Computed values

Within r2SCAN+U, orthorhombic MnCs2O4 (space group Pnma) is found to have a r.m.s. amplitude of vibration of cesium parallel to the a axis at 298 K of 0.146 Å, an rms displacement u_rms of Cs along [010] at T = 298 K of 0.148 Å, a Cs c-axis RMS displacement at 298 K of 0.147 Å, a r.m.s. amplitude of vibration of manganese parallel to the a axis at 298 K of 0.120 Å, an rms displacement u_rms of Mn along [010] at T = 298 K of 0.122 Å and a Mn c-axis RMS displacement at 298 K of 0.120 Å.

monoclinic SnCrO4 (space group C2/m) was studied in r2SCAN+U, where its r.m.s. amplitude of vibration of oxygen parallel to the a axis at 298 K equals 0.078 Å, its rms displacement u_rms of O along [010] at T = 298 K equals 0.070 Å and its O c-axis RMS displacement at 298 K equals 0.064 Å.